compound & space group & theory & remark & result \\
\hline
SrSbAsO₆ & P312 & mBJ & - & effective mass of electrons 0.59 m0 \\
SnGeSSe & R3m & PET-OMAD-S (machine-learned potential) & - & VRH shear modulus G 25.63 GPa; E_VRH 64.78 GPa; elastic tensor component C11 90.60 GPa; elastic tensor component C12 26.34 GPa; elastic tensor component C13 33.46 GPa; elastic tensor component C33 53.46 GPa \\
LiCd₂AlSe₄ & I4̄2m & PET-MAD-S 1.6 (machine-learned potential) & - & VRH shear modulus G 18.19 GPa; E_VRH 47.81 GPa; elastic tensor component C11 59.15 GPa; elastic tensor component C12 31.44 GPa; elastic tensor component C13 37.04 GPa; elastic tensor component C33 56.08 GPa \\
Lu2Mn3NiSi4 & C222 & r2SCAN meta-GGA & doubtful; without LO-TO splitting & highest phonon wavenumber at q = 0 (without LO–TO splitting) 444 1/cm \\